Computed values

## scheelite-type lanthanum orthoarsenate
r2SCAN meta-GGA results
ion-clamped dielectric constant (r²SCAN): 3.74

## (112) tetragonal MnPd2Ag surface (I4/mmm, #139)
r2SCAN meta-GGA results
work function φ: 4.5 eV

## CdAlSbTe (R3m)
r2SCANh results
volume per atom: 32 Å3/atom

## trigonal FeCo4Al (P3m1, #156)
GGA-PBEsol results
phonon-limited resistivity along the most conductive direction at 300 K: 6.68 μΩ·cm
mean spin polarization of the phonon-limited electrical conductivity: 94 %
absolute value of the average spin polarisation of the phonon-limited current: 94 %
maximum spin polarization of the phonon-limited current over all directions: 97 %

## tetragonal ThAsTe (P4/nmm, #129)
r2SCAN+rVV10 results
density: 8.78 g/cm³
energy above the lowest-energy combination of other phases: 11 meV per atom
cohesive energy (E_coh): 5.31 eV per atom
density of states at the Fermi level: 0.21 per eV per atom

## tetragonal KNa8In4 (I4/mmm, #139)
r2SCAN, harmonic results
lowest zone-center optical phonon frequency from r2SCAN (imaginary modes shown as negative): 31 cm⁻¹
maximum Γ-point phonon frequency ω_max (r²SCAN, no non-analytic term correction): 172 cm⁻¹
softest cell-doubling zone-boundary phonon in r2SCAN (imaginary frequencies given as negative): 22 cm⁻¹
r²SCAN minimum phonon frequency (negative if imaginary, otherwise set to 0): 0 cm⁻¹
highest phonon frequency calculated with r2SCAN: 181 cm⁻¹
r²SCAN mean phonon frequency: 98 cm⁻¹

## tetragonal La4Sb2Te (I-42d, #122)
r2SCAN+rVV10 results
hyperbolic bandwidth: 0.00 eV
C* (CIE L*C*h): 10
CIELAB lightness: 57
redness (a*): 0.00
b* color value (+ yellow, − blue): -10
lowest plasma energy ħω_p over all polarisations: 1.82 eV

## (2-1-16) rhombohedral Sc8ZrN6 surface (R-3, #148)
r2SCAN meta-GGA results
surface energy σ: 1.4 J/m^2

## wurtzite indium monophosphide (P6_3mc, #186)
r2SCAN meta-GGA results
calculated Kane energy E_P of the lowest direct interband transition: 8.29 eV

## monoclinic Li4Ni3Ti3Nb2O16 (Cm, #8)
r2SCAN+U results
calculated direct band gap: 2.20 eV

## tetragonal Be2SnSiSb4 (I-4, #82)
r2SCAN meta-GGA results
largest principal value of the r2SCAN BTE lattice thermal conductivity tensor at 300 K: 27.02 W/mK

## (0001) hexagonal Tb3Ni13B2 surface (P6/mmm, #191)
r2SCAN+rVV10 results
surface energy σ: 2.3 J/m^2

## monoclinic BaRhCd (C2/m, #12)
phonons alone in r2SCAN, at 300 K results
electronic mean free path ℓ at T = 300 K calculated with r²SCAN: 9.4 nm

## hexagonal SrIn2P2 (P6_3/mmc, #194)
HSE06 hybrid DFT results
high-frequency dielectric constant: 9.64
wavenumber of the lowest optical phonon at the Γ point: 38 cm⁻¹
ω_max(Γ) with LO–TO splitting: 319 cm⁻¹

## (100) tetragonal Cu2BeGeTe4 surface (I-4, #82)
r2SCAN meta-GGA results
surface energy σ: 0.6 J/m^2

## tetragonal Li2HgSnTe4 (I-42m, #121)
Boltzmann equation in r2SCAN results
relative coherence contribution to the lattice thermal conductivity at 300 K (BTE, r2SCAN): 3.27 %
anisotropy factor κ_lat(max)/κ_lat(min) at T = 300 K from the BTE with the r2SCAN meta-GGA: 1.64
worst-direction phonon thermal conductivity k_ph at 300 K (Boltzmann transport, r2SCAN): 1.14 W/mK
r2SCAN Boltzmann-equation mean phonon linewidth relative to frequency at 300 K: 3.09 %
directionally averaged lattice thermal conductivity κ_L at 300 K from the r2SCAN phonon BTE: 1.63 W/mK